{"compound": "Sr2AgGeSi2", "space_group": "Fmmm", "system": "neutral Ge-on-Si antisite, 24-atom cell", "method": "DFT-LDA", "density of states within about 0.4 eV of the Fermi level [states/eV per atom]": 0.241}
{"compound": "Pb8Mg2Te5SSe4", "space_group": "Amm2", "method": "DFT (PBEsol)", "volume [Å³/atom]": 29.7}
{"compound": "IrNi5(10-10)", "space_group": "P-62m", "system": "11.3 Å thick film", "method": "HSE03", "remark": "doubtful: it includes the strain energy of another functional's geometry", "surface energy [J/m2]": 1.49}
{"compound": "ZnAl2SnN4", "space_group": "Pm", "system": "Bi_Sn, 1 out of 4", "method": "TASK", "calculated widest gap near the Fermi level [eV]": 1.209, "calculated gap between filled and empty levels [eV]": 0.372}
{"compound": "Y5InGa2", "space_group": "I4/mcm", "system": "neutral O_i, 32-site supercell", "method": "DFT (r2SCAN)", "density of states within about 0.4 eV of the Fermi level [states/eV per atom]": 0.730}
{"compound": "Co6Cu", "space_group": "C2/m", "system": "Ga_Co (next to 10 Co and 2 Cu), 1 out of 30", "method": "hybrid DFT (HSE06)", "remark": "doubtful: it includes the strain energy of another functional's geometry", "substitution energy [eV]": -0.33}
{"compound": "aluminum diboride", "space_group": "P6/mmm", "system": "Sn_Al, 1 out of 8", "method": "hybrid DFT (HSE06)", "substitution energy [eV]": 3.83}
{"compound": "Hg3Se2Cl2", "space_group": "I213", "system": "P_Se, 1 out of 8", "experiment": "undoped Hg3Se2Cl2 (I213): band gap = 3.2 eV", "method": "hybrid DFT (HSE06)", "remark": "doubtful", "calculated widest gap near the Fermi level [eV]": 1.430}